Calculated properties

Y9Sn4S10 (Cmmm) by r2SCAN meta-GGA → density 4.89 g/cm³, energy above competing phases 45 meV/atom, cohesive energy 5.35 eV/atom, states at Fermi level 0.35 per eV per atom
HfTiNbTc (F-43m) by DFT (PBEsol) → density 10.39 g/cm³, energy above competing phases 178 meV/atom, states at Fermi level 1.63 per eV per atom
RuTa3Se8 (Imm2) by vdW-DF3-opt2 → calculated band gap 0.00 eV
SnGeO4 (Cmmm), temperature: 300, grain: 20 by Boltzmann equation in the hybrid HSE06 → mean lattice thermal conductivity at 300 K by the Boltzmann equation in HSE06 33.38 W/(m K), lattice thermal conductivity in its worst direction at 300 K by the Boltzmann equation in HSE06 25.83 W/(m K), ratio of the best direction's lattice thermal conductivity to the worst's at 300 K by the Boltzmann equation in HSE06 1.55, mean width of the phonons, as a share of their frequency, at 300 K by the Boltzmann equation in HSE06 1.06 %, share of the lattice thermal conductivity that is tunnelling between modes at 300 K by the Boltzmann equation in HSE06 0.85 %, mean lattice thermal conductivity in HSE06 at 300 K in grains of 20 nm 10.5 W/(m K)
MnGa2Al2 (Pn-3m) by r2SCAN meta-GGA → bulk modulus 86 GPa
SnSbSe3 (P21/m) by r2SCAN+rVV10 → bulk modulus 37 GPa
SrLaCuS3 (Pnma) by r2SCAN meta-GGA → lattice thermal conductivity along a at 300 K by the Boltzmann equation in r2SCAN 2.15 W/(m K), lattice thermal conductivity along b at 300 K by the Boltzmann equation in r2SCAN 2.78 W/(m K), lattice thermal conductivity along c at 300 K by the Boltzmann equation in r2SCAN 2.01 W/(m K), free path beyond which half of the heat is carried at 300 K by the Boltzmann equation in r2SCAN 25.8 nm, mean lattice thermal conductivity with one isotope of each element at 300 K by the Boltzmann equation in r2SCAN 2.32 W/(m K), share of the heat-carrying phonons' scattering that is by four-phonon collisions at 300 K by the Boltzmann equation in r2SCAN 6.4 %
SbB3N3 (P3) by r2SCAN+rVV10 → magnetic moment 0.00 μB/atom
Li7MgCu4Ge3Si (R3m) by r2SCAN+rVV10, for the best-conducting or the mean polarisation → energy of the lowest plasmon for the best-conducting or the mean polarisation 2.03 eV
Be3Si2 (P-3) by r2SCAN meta-GGA → calculated band gap 0.00 eV
HoCoNi2B2 (Cmmm) by r2SCAN meta-GGA (remark: 4f moments left out) → magnetic moment 0.00 μB/atom
Ca6Mg2O (Fm-3m) by isotropic Eliashberg theory in r2SCAN → superconducting temperature by isotropic Eliashberg theory 0.0 K
TaW2Si5 (P4/mmm) by r2SCAN meta-GGA → volume 13.9 Å³/atom
Tm2Au2In (P42/mnm) by DFT (PBEsol) → volume 21.8 Å³/atom
YGaAlN3 (Cc) by r2SCAN meta-GGA → density 4.92 g/cm³, energy above competing phases 104 meV/atom, cohesive energy 5.46 eV/atom
Mg3VS4 (Pm-3m) by HSE06, on the structure from r2SCAN+rVV10, of the electrons alone, at long wavelengths → refractive index 2.331, birefringence 0.000
Gd3W2P3N12 (Ia-3d) by r2SCAN meta-GGA (remark: without LO-TO splitting) → highest zone-center phonon 1011 cm-1
ThPbSb (P4/nmm) by r2SCAN+rVV10 → magnetic moment 0.00 μB/atom
Li2In3Ge3 (P-3m1), (01-12) surface by DFT (PBEsol) → surface energy 0.61 J/m2
HfPtSi (F-43m), temperature: 300 by HSE06 hybrid DFT → lattice thermal conductivity along c at 300 K by the Boltzmann equation in HSE06 28.05 W/(m K)
hexagonal perovskite Ba5Nb4O15 by DD-r2SCANH with spin-orbit coupling → calculated band gap 4.89 eV [experiment: band gap = 3.85 eV (layered perovskite)]
B3AsSe2 (R3m) by HSE06 hybrid DFT → calculated least direct gap 2.95 eV
cubic Lu2O3 by MPB, on r2SCAN with the gap of HSE06 → shortest wavelength at which a waveguide's dispersion is anomalous 552 nm
BiCuTe2 (Pnma) by r2SCAN+rVV10 → formation energy -0.14 eV/atom [experiment: BiCuTe2 (phase not stated): formation enthalpy = -61.3 kJ/mol (298 K, EMF)]